DFT results

Q: What does PET-OMAD-S (machine-learned potential) give for IrBiS in #198?
A: The V/N is 19.2 Å^3/atom.

Q: What does DFT (LDA) give for ZrMnZn₂Cu₂ in #44?
A: The V/N is 13.4 Å^3/atom.